Crystal; System; Method; Remark; Result
model SiOCH: methylated a-SiO2, 2.8 Si-CH3 nm⁻², 1.4 OH nm⁻²; "(1,3-cyclohexadiene)(p-cymene)ruthenium adsorbed on a full inhibitor layer of bis(dimethylamino)dimethylsilane (bound by SiMe2(NMe2)2 + H* → SiC4H12N* + C2H7N; 0.7 per nm²), 1.45 nm² periodic slab model"; r²SCAN+rVV10; "one patch of a glass that a learned potential made; the slab may have a lower form"; "shortest distance from the molecule's C to the surface's H 2.69 Å; height of the precursor's Ru above the undisturbed layer's top heavy atom 0.9 Å; net Bader charge of the adsorbed molecule 0.02 e"
NH2/NH-terminated amorphous Si3N4 (4.3 NH2/nm², 4.3 NH/nm²); "(cyclopentadienyl)tris(dimethylamido)hafnium adsorbed on a full inhibitor layer of CF3COOH (bound by CF3COOH + NH2* → C2O2F3* + NH3; 3.4 per nm²), less one molecule per cell,, 1.16 nm² periodic slab model"; r²SCAN+rVV10; "one patch of a glass that a learned potential made; the slab has a lower form"; "shortest distance from the molecule's C to the surface's H 2.19 Å; height of the precursor's Hf above the undisturbed layer's top heavy atom 0.2 Å; net Bader charge of the adsorbed molecule 0.07 e"